Computed values

Within PET-OMAD-S (machine-learned potential), Hg6TeS2Se3 (space group C2) is found to have a GH of 13.21 GPa, a Young's modulus E in the Hill approximation of 36.42 GPa, a Poisson's ratio (Voigt–Reuss–Hill average) of 0.378, a longitudinal sound velocity vl (polycrystalline) of 2.915 km/s, a vt (polycrystal) of 1.291 km/s and a Debye temperature derived from elastic moduli of 142.0 K. Within PET-OMat-S (machine-learned potential), TaCu (space group Pm-3m) is found to have a GH of 25.50 GPa, a Young's modulus E in the Hill approximation of 73.13 GPa, an E − E(P63/mmc) of -428.0 meV per atom and a Poisson's ratio (Voigt–Reuss–Hill average) of 0.434. Sn2CGe (space group Cm) was studied in PET-MAD-S 1.6 (machine-learned potential), where its GH equals 39.97 GPa and its Young's modulus E in the Hill approximation equals 101.6 GPa. Mg2CdZnO4 (space group Pm) was studied in SevenNet-l3i5 (machine-learned potential), where its GH equals 36.21 GPa, its Young's modulus E in the Hill approximation equals 97.84 GPa, its Poisson's ratio (Voigt–Reuss–Hill average) equals 0.351, its longitudinal sound velocity vl (polycrystalline) equals 5.920 km/s, its vt (polycrystal) equals 2.837 km/s and its Debye temperature derived from elastic moduli equals 399.9 K.